Formula, Case, Functional, Remark, 0/-1 trap level above the valence band edge of amorphous SiO2 [eV], "Thermodynamic transition level (0/-1), energy below the conduction band minimum of amorphous SiO2 [eV]"
interstitial C near the SiO2/4H-SiC interfaces on both polar faces, "0.6 Å into the amorphous SiO2 from interface 2, the C face, (000-1), of 4H-SiC against SiO2, bonded to 1 C + 2 O at charge +2, bonded to 1 C + 1 H + 1 O + 1 Si at charge -2", HSE06 hybrid DFT, one site in one model; one charge is only metastable; includes a wider rearrangement of the stack; this method missed its lab check, 5.92, 1.55